First-principles data

formula; space group; case; theory; remark; result
HfZrO4; Pc; H_i–Y_Zr center, total spin moment of 1 μB in the -1 charge state and 0 μB in the -2 charge state, with a metastable structure in the -1 charge state; DFT-r2SCAN; "one charge is never the lowest (negative U); the host also self-traps holes; such energies were too low in their lab check"; "vertical PL energy, valence band hole captured by the defect at q = -2 0.16 eV; vertical photoionisation energy for hole release from charge state -1 4.03 eV"
atomic I adsorbed on Ru(0001) precovered with 2.9 tmm per nm²; -; 1.02 nm² cell, tmm: trimethylenemethane; rev-vdW-DF2; -; shortest I–Ru bond length between adsorbate and surface 2.78 Å
pristine Al(111); -; ordered monolayer of the phosphonic acid C8H19O3P (R-PO(OH)2 → RPO3* + H2, R = octyl), 2-molecule cell, 4.15 molecules/nm²; BEEF-vdW on rev-vdW-DF2 geometries; "not checked against measurements; a thicker slab binds a little more weakly"; reaction energy per molecule relative to the uncoated surface and gas-phase molecules (negative = favorable) -3.50 eV
In-Ga-Zn oxide (amorphous, 1:1:4 metal atomic ratio); -; "Zn atom (bonded to 4 O; 3.55 Å from the defect) at an O vacancy (charge +2; the missing O was bonded to 1 In and 3 Zn; nearest metals Zn at 1.8 Å, Zn at 2.0 Å, Zn at 2.2 Å, In at 2.4 Å and Ga at 3.5 Å)"; DFT-r2SCAN; "not checked against measurements; a learned potential made the glass; without the cell's charged background, about 0.2 eV higher per unit of positive charge; with the core hole its sign may differ"; "initial-state Zn 1s binding energy relative to the average for zinc in the defect-free film 0.24 eV; change in the atom's initial-state Zn 1s binding energy on introducing the defect -0.14 eV"
O3 on the α-cristobalite SiO2(101) facet with 4.9 OCH3 moieties per nm²; -; coverage 0.61 per nm², reacted: split into CH2O (with CH2 from the surface, unbound) and O2 (unbound), 1 O-O bond opened; rev-vdW-DF2//r²SCAN+rVV10; "not checked against measurements; other products may be lower"; E_ads for reactive adsorption from the gas phase (negative if exothermic) -3.03 eV
interfacial B in the Cu(111)/TaN(111) coincidence cell (rocksalt TaN terminated by Ta); -; lowest-energy interstitial site, 1 solute per 0.72 nm², 13:9 surface-cell coincidence, twist 13.9°, TaN strain -2.3% and -2.3%; DFT-r2SCAN; "not checked against measurements; an idealized interface, with no sites tried inside the TaN; the partner has distorted"; segregation energy with respect to the interstitial solute in bulk Cu (negative if bound) -1.10 eV
the reaction Ta(NH3)I5* → Ta(NH2)(HI)I4* on N-terminated ε-TaN(10-11); -; -; r²SCAN+rVV10//rev-vdW-DF2; this method puts whole depositions too far uphill; reaction energy with each species adsorbed separately 1.51 eV
the aqueous cleavage of the Si-N bond of Si(NH2)2(OH)-NHSiH3 (a cluster model of silicon nitride) by water (helped by HF); -; 3 further explicit waters, etchant at 1 mol/L, associative path; ωB97M-V/SMD//B3LYP-D4; "this method missed its lab check; the change with temperature is unreliable; probably overstates the barrier, as another protonated group would leave first; ωB97M-V's Si-N barriers are far below those from measured etch rates"; "overall free-energy barrier ΔG‡ (80 °C, largest climb from the reactants or any earlier minimum, even an off-pathway one) 77.5 kJ/mol; lg(k/s⁻¹) per bond from Eyring theory at 80 °C and c(etchant) = 1 mol/L 1.4"
Si(111) surface with each topmost Si atom bonded to one H atom; -; etch step (*Si)SiI3 + HI(g) → *SiH + SiI4(g) (HI breaking the last Si-Si back bond), simulation box with 1.15 nm² in-plane area; r²SCAN+rVV10; its k-points omit Γ, so the gap may be too wide; "E_HOMO − E_vac of the slab before reaction -5.29 eV; slab conduction band minimum (CBM) including surface states, relative to vacuum, before reaction -3.86 eV; highest occupied energy level of the slab relative to vacuum after the reaction step and removal of any gaseous product -5.05 eV; E_LUMO − E_vac of the slab (after the step, any gaseous product desorbed) -3.62 eV"
In-Ga-Zn oxide (amorphous, 1:3:6 metal atomic ratio); -; "Ga atom (with a share of the trapped electrons; neighbours O at 1.88, 1.89 and 1.96 Å; nearest metal Ga at 2.39 Å; 1.73 Å from the defect) at an O vacancy with one H 3.7 Å away (charge -1; as H on metal; the missing O was bonded to 1 Ga and 3 Zn; the metals nearest to the vacant site are Ga at 1.3 Å, Ga at 1.7 Å, Zn at 2.3 Å, Zn at 3.3 Å and Zn at 3.4 Å)"; HSE06 on r²SCAN geometries; "such values missed their lab check; a learned potential made the glass; metals trap two of the electrons, and in HSE06 such forms are almost never as stable as charge +1"; "C_Q(⁷¹Ga) -28.5 MHz; asymmetry parameter η of the electric field gradient tensor 0.34"
2H-AlN; -; Ge_Al–Be_Al center, charge -1, spin 1/2, about Cs symmetry, nucleus: Al with 4 N at 1.89 to 1.90 Å, 5.19 Å from the atom with the most spin, mean of 2 alike; r²SCAN on HSE06 geometries; "this charge is never the stable one; rough, as it's sensitive to the k-mesh; the isotropic part lacks core polarization"; "²⁷Al isotropic hyperfine coupling constant 20.7 MHz; ²⁷Al anisotropic hyperfine constant b (A∥ = a + 2b) 0.49 MHz"
CH3 loss from Si(CH3)3(OC(CH3)(CHC(CH3)(O)))* to give Si(CH3)2(OC(CH3)(CHC(CH3)(O)))* and CH3* on Cu(111); -; -; rev-vdW-DF2; -; "length of the breaking Si-C bond in the transition state 2.54 Å; magnitude of the TS imaginary frequency with the slab atoms held fixed 162 1/cm; q_ads(TS), net Bader charge -0.02 e; ΔE_ZPE‡ for the forward reaction -0.07 eV"
Zr; P6_3/mmc; F_i center, P_HF = P_H2 = 1 bar, solid solution only, compounds not considered; DFT-r2SCAN; "not checked against measurements; beyond the dilute limit, so only a formal value"; "log10 of the fluorine solubility (atoms per host atom) at 100 °C 15.4; log10 of the fluorine solubility (atoms per host atom) at 400 °C 6.6; log10 of the fluorine solubility (atoms per host atom) at 800 °C 2.6"
Al3Ti; I4/mmm; v_Al–C_i center, D022-type structure, Al vacancy at 4d; LAK + defect scattering theory; not checked against measurements; orientationally averaged specific residual resistivity (dilute limit) 24.8 μΩ cm per at.%
Ti-doped GaN (P63mc, 2.78% of Ga sites substituted, 1.2×10²¹ cm⁻³); -; periodic array of neutral dopants, undoped r2SCAN lattice, site symmetry m, no SOC; DFT-r2SCAN; "not checked against measurements; another form is close in energy, and other methods may prefer it; dopant states pin the Fermi level, so the carrier count is an estimate"; Fermi level relative to the conduction band minimum 0.512 eV
K_i in amorphous Y2O3; -; net charge +1, mean of the cells; RPA on r²SCAN's orbitals; "not checked against measurements; a learned potential made the glass; from 1 of 2 cells"; Δ(migration barrier) vs r2SCAN, 10 Å from the lowest-energy site 0.15 eV